First-principles data

BaPbMn2O6 (P-6m2)
functional: DFT-LDA
magnetic moment: 0.58 μB per atom

SnPtCuPd (F-43m, #216), under 5 GPa
functional: DFT (PBE)
volume: 15.5 Å³ per atom

TaTiCN (R3m, #160), under 2 GPa
functional: DFT (PBE)
theoretical band gap: 0.00 eV

PbBrI, two-dimensional crystal
functional: DFT (r2SCAN)
theoretical band gap: 3.13 eV

NiSi2 (I4/mmm)
functional: DFT (PBE)
density of states within about 0.2 eV of the Fermi level: 0.552 states/eV per atom
mean Fermi velocity: 6.202 10⁵ m/s
energy relative to the fluorite structure: 370.8 meV/atom

CoLiCsF4 (P4/mmm, #123), under 4.5 GPa
functional: PBEsol+U
remark: doubtful
magnetic moment: 0.00 μB per atom

corundum-type Ga2O3
functional: DFT (PBEsol)
energy relative to the C2/m structure: 6.84 meV/atom

HfSiTe, sheet, +2% biaxial strain in its plane
functional: optB88-vdW
work function: 5.09 eV

Ni3CoSi8 (R-3m, #166)
functional: DFT (PBEsol)
density of states within about 0.4 eV of the Fermi level: 0.228 states/eV per atom

alpha-SnCsBr3
functional: GW (G0W0@PBE)
theoretical band gap: 1.29 eV

SnS, two-dimensional crystal, uniaxial strain εxx = +0.8%, x ∥ shortest lattice vector
functional: DFT-LDA
theoretical smallest direct gap: 1.236 eV

Al2AsP (P3m1, #156), under biaxial strain of +3% in the (10-10) plane, other dimensions fixed
functional: PBE+D3
lowest optical phonon at the zone centre (negative if imaginary): 94.15 cm⁻¹

tetragonal WSi2 (I4/mmm, #139)
functional: DFT (r2SCAN)
density of states within about 0.2 eV of the Fermi level: 0.069 states/eV per atom

S3Br, sheet
functional: DFT (PBE)
remark: doubtful: the gap is so narrow that the bands may be inverted
hole mass (harmonic mean over directions): 6.096 m_e

rock-salt ZrN
functional: PET-OMAD-S (machine-learned potential)
remark: without LO-TO splitting
highest zone-center phonon: 502 cm⁻¹

FeCaCO2 (P4/mmm, #123), in the unit cell of SrFeCO2
functional: DFT (PBE)
density of states within about 0.2 eV of the Fermi level: 0.340 states/eV per atom
spin polarisation near the Fermi level: -7.04 %
largest spin moment on one atom: 2.201 μB

SnSi2O6 (C2, #5), under biaxial strain of +1.6% in the (001) plane, other dimensions fixed
functional: PBE0@PBE
theoretical band gap: 5.98 eV

Co4Fe9Mn3 (Pmmm, #47), under uniaxial strain of +0.75% in the [001] direction
functional: DFT (PBEsol)
density of states within about 0.4 eV of the Fermi level: 0.978 states/eV per atom
spin polarisation near the Fermi level: 19.71 %
largest spin moment on one atom: 2.491 μB

NiAs-type MoN (P63/mmc), +4.5% shear strain between [1-100] and [11-20]
functional: PW91
density of states within about 0.2 eV of the Fermi level: 0.503 states/eV per atom
mean Fermi velocity: 6.632 10⁵ m/s
energy relative to the unstrained cell: 12.62 meV/atom
shear stress: 8.612 GPa

Ti9ZrGe6 (Amm2, #38)
functional: DFT (PBE)
density of states within about 0.4 eV of the Fermi level: 0.763 states/eV per atom

AuKS (Cmcm, #63), under uniaxial strain of -2.4% in the [001] direction
functional: PBEsol0
theoretical band gap: 3.27 eV

Hg5Se2Te3 (R3m, #160), +3% biaxial strain parallel to (001)
functional: Stillinger-Weber (force field)
remark: without LO-TO splitting
highest zone-center phonon: 196 cm⁻¹

ScCuO2 (P6_3/mmc, #194), in the unit cell of CuGaO2
functional: DFT (PBE)
remark: without LO-TO splitting
highest zone-center phonon: 793 cm⁻¹

Mn2La2O3Se2 (I4/mmm, #139), FM ordering
functional: TPSS
magnetic moment: 1.10 μB per atom

GaAs, under uniaxial strain of +1.6% in the [110] direction
functional: DFT-LDA
energy relative to the unstrained cell: 2.037 meV/atom
uniaxial stress, positive in tension: 1.824 GPa

WMo3S8 (Cmcm)
functional: PBE+D3(BJ)
density: 5.823 g/cm³
mean distance to the nearest neighbour: 2.399 Å
lattice constant a: 6.300 Å
lattice constant b: 10.91 Å
lattice constant c: 12.08 Å

GeSb2S4, two-dimensional crystal, uniaxial strain of -1.2% in the sheet plane, transverse to the shortest primitive vector
functional: rev-vdW-DF2
remark: doubtful
ionization energy: 5.21 eV

CuCaOTe (Cmcm, #63)
functional: DFT (PBE)
volume: 18.7 Å³ per atom

ZnCdS2 (F-43m, #216)
functional: MACE-MPA-0 (machine-learned potential)
volume: 23.1 Å³ per atom

C5Si7 (Cm)
functional: GFN1-xTB (tight binding)
lowest optical phonon at the zone centre (negative if imaginary): 100.1 cm⁻¹

GeSiO4 (Cmmm, #65)
functional: BLYP
remark: without LO-TO splitting
highest zone-center phonon: 817 cm⁻¹

HgMnPI (P3m1, #156)
functional: DFT (PBEsol)
remark: doubtful
density of states within about 0.2 eV of the Fermi level: 0.288 states/eV per atom
spin polarisation near the Fermi level: 47.82 %